1. hydroxylated α-cristobalite SiO$_2$(101) with 4.9 single silanols per nm², reaction O-Si(nPr)(OMe)2* + H2O → O-Si(OH)(OMe)2* + C3H8 (co-reactant's ligand exchange; following O-H* + Si(nPr)(OMe)3 → O-Si(nPr)(OMe)2* + MeOH; the grafted Si is bonded to one O of the surface), slab model with a 1.63 nm² lateral cell: transition-state theory on HSE06-D3(BJ)//r2SCAN+rVV10 (remark: r2SCAN+rVV10 missed its lab check on barriers; a higher saddle may lie on the way) log10 of the rate constant of crossing the barrier in s⁻¹ (from the adsorbed state, 300 °C) -7.9, log10 of the rate constant of crossing the barrier in s⁻¹ (from the adsorbed state, 400 °C) -4.9
2. otherwise clean Si(001)-2×1, with its top layer of Ge, reaction BH* → B* + H* (decomposition of an adsorbed fragment; the group's H moves to a surface Ge atom that is three or more bonds from its site) bridging neighbouring atoms of two dimers in one row (Ge and Ge), 2.36 nm² cell: transition-state theory on rev-vdW-DF2//r2SCAN+rVV10 (remark: r2SCAN+rVV10 missed its lab check on barriers; a lower path may exist; a spin crossing wasn't calculated; a state with two lone dangling bonds may have a lower, spin-polarized form; the reference surface relaxed to a lower form; the surface rearranged as it relaxed) log10 of the rate constant of crossing the barrier in s⁻¹ (400 °C) -3.7, log10 of the rate constant of crossing the barrier in s⁻¹ (600 °C) 0.3, log10 of the rate constant of crossing the barrier in s⁻¹ (800 °C) 2.8, log10 of the rate constant of crossing the barrier in s⁻¹ (1000 °C) 4.5
3. Si(100)-(2×1), with one H on each dimer atom, etch step (*O)(*Si)(*SiH)SiF + HF(g) + H2O(g) → (*O)(*Si)SiF2 + *SiH2 + H2O(g) (HF breaking the Si-Si dimer bond, with H2O as the proton's relay; O inserted in one of its back bonds), 1.18 nm² cell: transition-state theory on rev-vdW-DF2//r2SCAN+rVV10 (remark: r2SCAN+rVV10 missed its lab check on barriers) log10 of the rate constant of crossing the barrier in s⁻¹ (from the adsorbed state, 25 °C) -6.0, log10 of the rate constant of crossing the barrier in s⁻¹ (from the adsorbed state, 250 °C) 1.2, log10 of the rate constant of crossing the barrier in s⁻¹ (from the adsorbed state, 600 °C) 5.0
4. bare Ge(100)-p(2×2), buckled-dimer reconstruction, reaction MoO2Cl* → MoO2* + Cl* (further dissociation; following MoO2Cl2 → MoO2Cl* + Cl*; the grafted Mo is bonded to three Ge of the surface), slab model with a 1.28 nm² lateral cell: transition-state theory on rev-vdW-DF2//r2SCAN+rVV10 (remark: not checked against measurements; a lower path may exist) log10 of the rate constant of crossing the barrier in s⁻¹ (100 °C) -4.3, log10 of the rate constant of crossing the barrier in s⁻¹ (200 °C) -0.8, log10 of the rate constant of crossing the barrier in s⁻¹ (300 °C) 1.4, log10 of the rate constant of crossing the barrier in s⁻¹ (400 °C) 3.0